Computed values

clean α-Al2O3(0001) surface, surface Al atom (bonded to 3 O, and to C of the adsorbate; 0.4 Å above the adsorbate-free surface's top heavy atom) beside intact adsorbed GaMe3, surface coverage 0.73 nm⁻²
functional: r2SCAN on r2SCAN+rVV10 geometries
remark: at best metastable, as a reacted form is lower
ground-state QTAIM charge of Al: 2.46 e
Bader charge on Al in the core-hole state, including the charge of the hole: 2.85 e

bare RuAl(110), surface Al atom (bonded to 6 Ru and 4 Al, and to Pt of the adsorbate; 0.2 Å below the adsorbate-free surface's top heavy atom; one of 2 alike) beside intact adsorbed Pt(MeCp)Me3, coverage 1.00 per nm²
functional: r2SCAN on r2SCAN+rVV10 geometries
remark: partly dissociated, with a bond stretched by over 18%; at best metastable, as a reacted form is lower
ground-state QTAIM charge of Al: 1.97 e
Bader charge on Al in the core-hole state, including the charge of the hole: 0.70 e
difference between the highest and lowest initial-state Al 2p3/2 shifts of like atoms: 0.24 eV

wurtzite AlN (space group P63mc), interstitial H next to interstitial N, charge -2, atom: Al with 1 H at 1.76 Å and 4 N at 1.79 to 1.98 Å, 1.8 Å from the defect
functional: r2SCAN
Al Bader charge q (ground state): 2.40 e
defect-induced change in the Bader charge on aluminum: 0.00 e

single Al atom on suspended single-layer 1H-MoS2 with one V_S in the top face, adsorption geometry, approach from the underside
functional: r2SCAN+rVV10
Bader charge on the Al atom: 1.02 e
Hirshfeld spin moment of Al: 0.00 μB
total spin moment of the cell: 1 μB
nearest-neighbour Al–S distance: 2.54 Å
nearest-neighbour Al–Mo distance: 3.24 Å

Ru (space group P63/mmc), Al on Ru's site at the coherent twin boundary on (10-12)
functional: r2SCAN
Bader charge of Al on the tighter site in the fault plane: 2.12 e
Al nearest-neighbor distance, tighter site in the fault plane: 2.536 Å
Bader charge on Al in the bulk-like region far from the fault: 2.04 e
dNN(Al) far from the fault: 2.661 Å
defect relaxation volume away from the fault, in the bulk-like region: 0.6 Å^3

Al adatom on pristine freestanding monolayer h-BN, at its adsorption site
functional: r2SCAN+rVV10
Bader charge on the Al atom: 0.11 e
Hirshfeld spin moment of Al: 0.75 μB
total spin moment of the cell: 1 μB
nearest-neighbour Al–N distance: 2.67 Å
nearest-neighbour Al–B distance: 3.00 Å

WSi2 (space group I4/mmm), Al migration by the vacancy mechanism, on Si's site, paired with a vacancy of Si
functional: r2SCAN
QTAIM (Bader) net atomic charge of Al at the saddle point: 2.05 e
magnetic moment of Al at the transition state: 0.0 μB
V_rel (saddle point): 1.6 Å^3
shortest Al-Si interatomic distance at the saddle point: 2.56 Å
shortest Al-W interatomic distance at the saddle point: 2.64 Å

NV (space group #187), interstitial aluminum diffusion
functional: r2SCAN
QTAIM (Bader) net atomic charge of Al at the saddle point: 2.25 e
magnetic moment of Al at the transition state: 0.0 μB
V_rel (saddle point): 18.0 Å^3
shortest Al-N interatomic distance at the saddle point: 1.72 Å
shortest Al-V interatomic distance at the saddle point: 2.08 Å

single Al atom on suspended single-layer 1H-WS2 with one V_S in the top face, adsorption from the upper side, relaxed
functional: r2SCAN+rVV10
Bader charge on the Al atom: 0.95 e
Hirshfeld spin moment of Al: 0.91 μB
total spin moment of the cell: 3 μB
nearest-neighbour Al–W distance: 2.73 Å

WN (space group Pm-3m), Al on N's site
functional: r2SCAN
Bader charge on Al: 2.27 e
magnetic moment on the Al atom: 0.0 μB
trace of the relaxation volume tensor: 6.1 Å^3
shortest Al-N interatomic distance: 1.96 Å

gaseous methylaluminium (AlMe), Al atom (bonded to C), molecule in isolation
functional: r2SCAN on r2SCAN+rVV10 geometries
ground-state QTAIM charge of Al: 0.78 e
Bader charge on Al in the core-hole state, including the charge of the hole: 1.41 e

one additional Al atom in an H-free amorphous SiOC network with 9% C, for q = +1, averaged over cells with only the lowest-energy site of each counted
functional: r2SCAN
remark: the glass is a bond-switching model
Bader charge on the Al atom: 1.79 e
total spin moment of the cell: 0 μB

CNTi2 (space group #141), aluminum substitutional on nitrogen (Al_{N}), atomically ordered alloy
functional: r2SCAN
Bader charge on Al: -0.07 e
magnetic moment on the Al atom: 0.0 μB
trace of the relaxation volume tensor: 13.4 Å^3
shortest Al-Ti interatomic distance: 2.35 Å
shortest Al-C interatomic distance: 3.04 Å

Al3Sc (space group #221), aluminum on a scandium site at an antiphase domain boundary lying on (111), one half-crystal displaced by 1/2[1-10] relative to the other
functional: r2SCAN (VASP)
Q_Bader(Al), site nearest the fault plane: 0.1 e
shortest Al–Al neighbour distance d_min on the site closest to the plane of the fault: 2.825 Å
off-site shift Δr(Al) at the site closest to the fault: 0.19 Å
Bader charge on Al in the bulk-like region far from the fault: 0.2 e
shortest Al–Al neighbour distance d_min at a site remote from the fault: 2.840 Å
off-center displacement of Al far from the fault: 0.00 Å

an extra Al atom in amorphous Ru50Zr50, relaxed from the largest voids, mean over sites
functional: r2SCAN
remark: a learned potential made the glass
electrons lost by Al at its resting site (Bader analysis): 0.87 e
QTAIM atomic volume of Al at the equilibrium position: 11.8 Å^3
magnetic moment of Al at its equilibrium site: 0.0 μB
nearest-neighbor distance of Al in the relaxed structure: 2.53 Å

bare Al(111), surface Al atom (bonded to 8 Al, and to O of the adsorbate; 0.1 Å above the adsorbate-free surface's top heavy atom; one of 2 alike) beside reacted MoO2Cl2 (split into ClMo (on Al), 2 × O (on Al) and Cl (on Al)), coverage 0.91 per nm²
functional: r2SCAN on r2SCAN+rVV10 geometries
remark: other products may be lower
ground-state QTAIM charge of Al: 0.69 e
Bader charge on Al in the core-hole state, including the charge of the hole: -0.46 e

Al at an Mo site in a-Mo2C, site-averaged
functional: r2SCAN
remark: a learned potential made the glass
Bader charge on the Al atom: 1.64 e
Bader volume of Al: 7.0 Å^3
magnetic moment on Al: 0.0 μB
d_min(Al–X), X = any neighbouring atom: 2.17 Å

Mo(110), with half a layer of O in threefold hollows (2×1), Al atom (bonded to 2 C and Cl, and to O of the surface) of intact adsorbed AlMe2Cl, coverage 0.89 per nm²
functional: r2SCAN on r2SCAN+rVV10 geometries
remark: at best metastable, as a reacted form is lower
ground-state QTAIM charge of Al: 2.31 e
Bader charge on Al in the core-hole state, including the charge of the hole: 2.41 e
number of electrons gained by the adsorbate on core-hole formation from Bader analysis, which overestimates the charge transfer: 0.40

bare, unpassivated (110) NiAl, surface Al atom (bonded to 6 Ni and 3 Al, and to F of the adsorbate; 0.1 Å above the adsorbate-free surface's top heavy atom) beside reacted CF2 (split into CF (on Al and Ni) and F (on Al)), surface coverage 1.08 nm⁻²
functional: r2SCAN on r2SCAN+rVV10 geometries
remark: other products may be lower
ground-state QTAIM charge of Al: 1.79 e
Bader charge on Al in the core-hole state, including the charge of the hole: 0.46 e

a-Al2O3 with W(110) top and bottom electrodes, Al atom (bonded to 3 O at 1.87 to 1.97 Å and 3 W at 2.62 to 3.05 Å; 2.2 Å into the amorphous Al2O3 from the electrode's outer plane) in a stack
functional: r2SCAN
remark: one small model of the interface; the stack has a lower, rebuilt form
ground-state QTAIM charge of Al: 2.08 e
number of screening electrons drawn onto the core-hole atom in states within roughly 1 eV of the Fermi energy: 0.09

α-cristobalite SiO2(101) with 4.9 single silanols per nm², Al atom (bonded to O and 2 C, and to O of the surface) of intact adsorbed AlMe2(OiPr), coverage 0.61 per nm²
functional: r2SCAN on r2SCAN+rVV10 geometries
ground-state QTAIM charge of Al: 2.36 e
Bader charge on Al in the core-hole state, including the charge of the hole: 2.55 e
number of electrons gained by the adsorbate on core-hole formation from Bader analysis, which overestimates the charge transfer: 0.13

bare Co(0001), Al atom (in CH3Al; bonded to C, and to 3 Co of the surface) of reacted AlMe3 (split into CH3Al (on Co) and 2 × CH3 (on Co)), coverage 1.19 per nm²
functional: r2SCAN on r2SCAN+rVV10 geometries
remark: other products may be lower
ground-state QTAIM charge of Al: 1.73 e
Bader charge on Al in the core-hole state, including the charge of the hole: 0.65 e
number of electrons gained by the adsorbate on core-hole formation from Bader analysis, which overestimates the charge transfer: 1.92

baddeleyite-type HfO2, aluminum–hydrogen complex (Al_{Hf}–H_{i}), charge -2, atom: Al with 6 O at 1.84 to 2.23 Å, part of the defect
functional: r2SCAN
Al Bader charge q (ground state): 2.52 e

Al atom inserted into amorphous Ta50Si20N30, relaxed from the largest voids, site-averaged
functional: r2SCAN
remark: a learned potential made the glass
q_Bader(Al) at the lowest-barrier saddle point: 1.62 e
VB(Al) at the TS of the lowest-Ea hop: 7.3 Å^3
magnetic moment of Al at the saddle point of the lowest-barrier hop: 0.0 μB
dNN(Al) at the saddle point of the lowest-barrier hop: 2.04 Å